* LaRu2Al2B (P4/mmm), Pt_Ru, 1-in-8 replacement: GGA-PBE density of states within about 0.4 eV of the Fermi level 0.402 states/eV per atom
* GeSi5C5Sn (Cm), neutral Si vacancy (site 2 of 5), 36-atom cell: GGA-PBEsol (remark: doubtful) density of states within about 0.4 eV of the Fermi level 0.200 states/eV per atom
* MoTaS2Se2 (P-6m2), Cl_S, 1-in-8 replacement: rev-vdW-DF2 density of states within about 0.4 eV of the Fermi level 0.298 states/eV per atom
* Ge2InSbTe5 (P3m1), I_Te (site 3 of 5), 1-in-20 replacement: DFT-LDA density of states within about 0.4 eV of the Fermi level 0.318 states/eV per atom
* Mg2AgZn (Fm-3m), Mg_Zn^{0}, 32 atoms/cell: r²SCAN density of states within about 0.4 eV of the Fermi level 0.252 states/eV per atom
* rutile-type ruthenium(IV) oxide, F_O, 1-in-16 replacement: GGA-PBEsol density of states within about 0.4 eV of the Fermi level 0.621 states/eV per atom
* Cu2H (C2/m): GGA-PBE density of states within about 0.4 eV of the Fermi level 0.170 states/eV per atom
* TaPtSe4 (P-3m1), In substituting for Pt, 1 in 4: rev-vdW-DF2 density of states within about 0.4 eV of the Fermi level 0.483 states/eV per atom